DFT-r2SCAN predicts that ordered Rb0.75Li0.25Si (Pnma) has a b-axis hole effective mass of 0.73 m_0, a m*_h,∥c of 2.4 m_0 and a m*_h,a of 9.1 m_0. DFT-HSE06 predicts that CeCdV2O8 (I-4m2) has a calculated E_g^dir of 3.26 eV, a calculated E_g^SOC of 3.16 eV and a calculated minimum vertical band gap in the presence of SOC of 3.16 eV. DFT-r2SCAN gives La2CeAu2Zn2Si4 (Immm) a cell volume per atom of 20.9 Å³ per atom. r2SCAN+SOC predicts that C10H10Cl4N4Zn (C2/c) has a SOC-induced valence-band spin splitting of 0.00 meV, a valence-band spin-splitting constant of 0.00 eV Å, a SOC-induced conduction-band spin splitting of 0.00 meV and a SOC-induced spin-splitting parameter α (conduction band) of 0.00 eV Å. DFT-r2SCAN gives Ag4SbSe (P4/mmm) a color coordinate L* of 66, a colour parameter a* of 3, a b* value of 4 and a chroma (C*_ab) of 5. r2SCAN+rVV10 predicts that LiZn2GaCl6 (C2/c) has an occupied Cl 3p band centre relative to the VBM of -2.95 eV. Experiment gives Pd2Bi (B8_1, P63/mmc) a band gap of 0 eV (a metal, no gap). DFT-r2SCAN predicts that Pd2Bi (I4/mmm) has a calculated VBM–CBM gap of 0.00 eV. r2SCAN+rVV10 gives Sr3SiO (Imma) a conduction-band effective mass of 0.20 m_0. DFT-r2SCAN predicts that Mg7Zn2In2 (C2/m) has a mean Bader charge on magnesium atoms of 1.24 e, a mean Bader charge on zinc atoms of -2.85 e and a mean Bader charge on indium atoms of -1.51 e. DFT-r2SCAN gives MnPtCuGa (F-43m) an imaginary part of the interband dielectric function at 0.5 eV of 59, an imaginary part of the interband dielectric function at 0.75 eV of 16, an imaginary part of the interband dielectric function at 1 eV of 5.1, an imaginary part of the interband dielectric function at 1.25 eV of 5.0, an imaginary part of the interband dielectric function at 1.5 eV of 12 and an imaginary part of the interband dielectric function at 2 eV of 9.6. DFT-r2SCAN predicts that ordered Hf0.5Zr0.5O2 (P-1) has an electron effective mass m* along a direction tilted 16° from the reciprocal axis a* of 1.1 m_0, an effective electron mass at 17° to the b* axis of 1.4 m_0 and an effective mass of electrons at an angle of 15° to the crystallographic c axis of 6.3 m_0. DFT-r2SCAN predicts that SrMg2Rh (Cmcm) has a spectral width of the hyperbolic regime of 0.00 eV and a mean imaginary dielectric constant ε₂ due to interband transitions at wavelengths of 800 to 2500 nm of 31.